| Crystal | Space group | Theory | Near-Fermi-level density of states (DOS, window half-width ≈ 0.4 eV) [states/eV per atom] |
|---|---|---|---|
| LaSc3Al8 | Cm | TM | 0.575 |
| CrNi2 | I4/mmm | hybrid DFT (HSE06) | 0.718 |